{"formula": "hexagonal La₂O₃", "case": "nitrogen-fluorine pair (N_{O}–F_{O}), charge -1, spin 1/2, on the O site with 6 La at a mean 2.73 Å and the O site with 4 La at a mean 2.39 Å, about Cs symmetry, nucleus: La with 1 N at 2.30 Å and 6 O at 2.38 to 2.83 Å, 6.69 Å from the atom with the most spin", "xc": "DD-PBE0 on HSE06 geometries", "remark": "hardly checked against measurements for such a metal; this charge is never the stable one; the defect's images may have set the spin's place; the orbital term is left out, and may be large; the isotropic part lacks core polarization", "isotropic part of the ¹³⁹La hyperfine tensor [MHz]": 31.3, "¹³⁹La dipolar hyperfine term A_dip (A∥ = A_iso + 2A_dip) [MHz]": -0.64}